Calculated properties

Crystal, System, Method, Remark, Nuclear quadrupole interaction constant C_Q(¹¹⁵In) [MHz]
"a-InGaZnO4 (low density, 4.75 g/cc)", "In atom (bonded to 5 O; 2.92 Å from the defect) at interstitial H (charge -1; as a hydroxyl; nearest metals Ga at 2.6 Å, In at 2.9 Å, In at 3.0 Å, Ga at 3.8 Å and Zn at 3.8 Å)", LAK on r²SCAN geometries, "such values missed their lab check, which had only other elements; a learned potential made the glass; metals trap two of the electrons, and in HSE06 such forms are almost never as stable as charge +1", 144